Calculated properties

According to r2SCAN+rVV10, PbBi4Te7 (P-3m1) has a mean force-constant self-term for Pb of 47 N/m, a mean force-constant self-term for Bi of 71 N/m and a mean force-constant self-term for Te of 67 N/m.
According to r2SCAN+rVV10 and r2SCAN, tetragonal CdZnTe$_2$ (P$\bar{4}$m2, No. 115) (remark: signs depend on the cell's orientation) has a piezo coefficient d15 of -1.6 pC/N and a piezo coefficient d31 of -0.3 pC/N.
At the r2SCAN + spin-orbit coupling level, monoclinic Cu$_2$MgIn$_2$S$_5$ (Cm, No. 8) (remark: The undoped crystal's own electrons and holes change the coefficient by 10 μV/K or more up to 10¹⁹ per cm³ at 600 K and up to 10¹⁹ at 900 K, and the second set's often at heavier doping and lower temperature too. Those values, of which some even have their sign reversed, hang on the gap, and on giving electrons and holes the same relaxation time. r2SCAN usually makes a gap too narrow. HSE06 gives these bands a gap of 1.26 eV) shows an undoped Seebeck coefficient along the best-conducting direction at 300 K of -159 uV/K, an undoped Seebeck coefficient along the best-conducting direction at 600 K of -74 uV/K, an undoped Seebeck coefficient along the best-conducting direction at 900 K of -57 uV/K, a Seebeck coeff. (intrinsic, 2nd most conductive direction, 300 K) of -615 uV/K, a Seebeck coeff. (intrinsic, 2nd most conductive direction, 600 K) of -341 uV/K and a Seebeck coeff. (intrinsic, 2nd most conductive direction, 900 K) of -256 uV/K.
According to DFT-r2SCAN, monoclinic CaZn$_3$O$_4$ (Cm, No. 8) has a maximum thickness-shear electromechanical coupling coefficient k² of 36.0 %, a largest effective e$_{31}$ of a substrate-clamped film of 1.54 C m⁻² and a maximum thin-film energy harvesting figure of merit of 24.9 GPa.
According to HSE06 + spin-orbit coupling, hole transport in monoclinic SrP$_3$ (C2/m, No. 12) has a Seebeck coefficient (1e+18 cm⁻³ doping, 900 K) of 15 uV/K, a Seebeck coefficient (1e+19 cm⁻³ doping, 900 K) of 251 uV/K, a Seebeck coefficient (1e+20 cm⁻³ doping, 900 K) of 197 uV/K and a Seebeck coefficient (1e+21 cm⁻³ doping, 900 K) of 48 uV/K.
At the r2SCAN + spin-orbit coupling level, hole transport in elpasolite Cs$_2$NaSmCl$_6$ shows a Seebeck coefficient (1e+18 cm⁻³ doping, 300 K) of 742 uV/K, a Seebeck coefficient (1e+19 cm⁻³ doping, 300 K) of 544 uV/K, a Seebeck coefficient (1e+20 cm⁻³ doping, 300 K) of 347 uV/K and a Seebeck coefficient (1e+21 cm⁻³ doping, 300 K) of 154 uV/K.
According to HSE06 + spin-orbit coupling, CaAu2SnSe4 (I222) has an intrinsic S at T = 900 K (DOS scattering model) of -314 uV/K.
At the DFT-r2SCAN level, Ag3AuO2 (R-3m) shows an ε$_s$ of 9.
At the DFT-r2SCAN level, rhombohedral RbCrSe$_2$ (R3m, No. 160) (600 K) shows a lattice thermal conductivity of 2.1 W/(m K), a lattice thermal conductivity without isotope scattering of 2.1 W/(m K), a lattice thermal conductivity κ$_L$ for 100 nm grains of 1.7 W/(m K), a thermal diffusivity α (lattice only) of 1.3 mm²/s, a C$_V$ per unit volume of 1.64 MJ/(m³ K) and a C$_v$-weighted anharmonic phonon linewidth as % of frequency of 3.0.
At the DFT-r2SCAN level, orthorhombic Ba$_2$CuF$_6$ (Cmce, No. 64) shows an average linear coefficient of thermal expansion (CTE) at 100 K of 19.2 10⁻⁶/K, an average linear coefficient of thermal expansion (CTE) at 200 K of 24.0 10⁻⁶/K, an average linear coefficient of thermal expansion (CTE) at 300 K of 26.0 10⁻⁶/K and an average linear coefficient of thermal expansion (CTE) at 400 K of 26.0 10⁻⁶/K.
According to HSE06 + spin-orbit coupling, conduction-band electrons in orthorhombic CsCdAuS$_2$ (Cmme, No. 67) has a Seebeck coefficient (1e+18 cm⁻³ doping, 900 K) of -611 uV/K, a Seebeck coefficient (1e+19 cm⁻³ doping, 900 K) of -414 uV/K, a Seebeck coefficient (1e+20 cm⁻³ doping, 900 K) of -224 uV/K and a Seebeck coefficient (1e+21 cm⁻³ doping, 900 K) of -73 uV/K.
At the r2SCAN+U level, orthorhombic MnInGaO$_4$ (Imma, No. 74) shows an average phonon frequency of the Mn atoms of 198 cm^-1, an average phonon frequency of the In atoms of 178 cm^-1, an average phonon frequency of the Ga atoms of 236 cm^-1 and an average phonon frequency of the O atoms of 430 cm^-1.
According to r2SCAN+rVV10, hexagonal NaBaP (P$\bar{6}$2m, No. 189) has an energy above the convex hull of 0.0 meV atom⁻¹, an E$_{coh}$ of 3.29 eV atom⁻¹ and a crystallographic density D$_x$ of 3.77 g/cm^3.
At the r2SCAN+rVV10 and r2SCAN level, LaYS3 (Pnma) shows a strongest infrared line wavenumber of 195 cm^-1, an IR intensity of the most intense mode of 366 km/mol, a total infrared absorption intensity of 3014 km/mol and a highest polar longitudinal optical phonon frequency of 367 cm^-1.
According to DFT-r2SCAN, orthorhombic Ba$_2$TaMoN$_5$ (Cmc2$_1$, No. 36) (600 K) has a lattice thermal conductivity κ$_L$ of an individual 100 nm crystallite along the a axis of 2.8 W/(m K), a lattice thermal conductivity along the b axis within a single 100 nm grain of 0.79 W/(m K) and a c-axis lattice thermal conductivity of a single 100 nm grain of 0.88 W/(m K).
According to DFT-r2SCAN, Sr2Ge3O8 (C2/m) has an ε$_s$ of 11.